Simulation summary

According to HSE06, amorphous As17Ge5Te78 (remark: a learned potential made the glass) has a computed band gap E_g excluding band-tail states of 1.305 eV.
According to HSE06, amorphous As23Sb21S56 (remark: a learned potential made the glass) has a computed band gap E_g excluding band-tail states of 2.401 eV.
According to HSE06, amorphous Ge30Si10S48.6Se11.4 (remark: a learned potential made the glass) has a computed band gap E_g excluding band-tail states of 2.661 eV.
At the r2SCAN+D3 level, amorphous Se0.59Te0.23Si0.13Ga0.05 (remark: a learned potential made the glass) shows a computed band gap E_g excluding band-tail states of 1.368 eV.
According to HSE06, amorphous S0.48As0.39Ge0.07Si0.06 (remark: a learned potential made the glass) has a computed band gap E_g excluding band-tail states of 2.496 eV.
According to HSE06, amorphous Te0.521Si0.18Sb0.16Se0.139 (remark: a learned potential made the glass) has a computed band gap E_g excluding band-tail states of 1.699 eV.
At the HSE06 level, amorphous As0.42Se0.395Te0.105Ga0.08 (remark: a learned potential made the glass) shows a computed band gap E_g excluding band-tail states of 1.831 eV.
At the HSE06 level, amorphous Te0.437Se0.403Sb0.16 (remark: a learned potential made the glass) shows a computed band gap E_g excluding band-tail states of 1.366 eV.
At the r2SCAN+D3 level, amorphous Te0.49As0.4S0.06Ge0.05 (remark: a learned potential made the glass) shows a computed band gap E_g excluding band-tail states of 1.123 eV.
At the HSE06 level, amorphous Se0.61Sb0.18As0.11Ge0.1 (remark: a learned potential made the glass) shows a computed band gap E_g excluding band-tail states of 2.174 eV.
According to HSE06, amorphous Se0.428Te0.262As0.21Si0.1 (remark: a learned potential made the glass) has a computed band gap E_g excluding band-tail states of 1.926 eV.
According to HSE06, amorphous As21Se79 (remark: a learned potential made the glass) has a computed band gap E_g excluding band-tail states of 2.230 eV.
At the HSE06 level, amorphous Se0.63Ge0.37 (remark: a learned potential made the glass) shows a computed band gap E_g excluding band-tail states of 2.160 eV.
At the r2SCAN+D3 level, amorphous Te0.45As0.4Sb0.15 (remark: a learned potential made the glass) shows a computed band gap E_g excluding band-tail states of 1.021 eV.
At the HSE06 level, amorphous Te0.578Se0.272Ga0.09Si0.06 (remark: a learned potential made the glass) shows a computed band gap E_g excluding band-tail states of 1.372 eV.
According to HSE06, amorphous Sb21Si16Te56.7Se6.3 (remark: a learned potential made the glass) has a computed band gap E_g excluding band-tail states of 1.602 eV.
At the r2SCAN+D3 level, amorphous Se0.67Si0.18S0.1Ge0.05 (remark: a learned potential made the glass) shows a computed band gap E_g excluding band-tail states of 2.083 eV.
According to HSE06, amorphous S0.48As0.4Sb0.12 (remark: a learned potential made the glass) has a computed band gap E_g excluding band-tail states of 2.230 eV.
At the r2SCAN+D3 level, amorphous Ge28Se55.4Te16.6 (remark: a learned potential made the glass) shows a computed band gap E_g excluding band-tail states of 1.479 eV.
According to HSE06, amorphous Se0.456As0.38Sb0.09S0.074 (remark: a learned potential made the glass) has a computed band gap E_g excluding band-tail states of 2.105 eV.
According to HSE06, amorphous Se0.56As0.36Si0.08 (remark: a learned potential made the glass) has a computed band gap E_g excluding band-tail states of 2.356 eV.
At the HSE06 level, amorphous Se0.632Ge0.21Te0.158 (remark: a learned potential made the glass) shows a computed band gap E_g excluding band-tail states of 2.039 eV.
At the HSE06 level, amorphous As34Si11Se35.2Te19.8 (remark: a learned potential made the glass) shows a computed band gap E_g excluding band-tail states of 2.008 eV.
According to r2SCAN+D3, amorphous Se0.68As0.32 (remark: a learned potential made the glass) has a computed band gap E_g excluding band-tail states of 1.632 eV.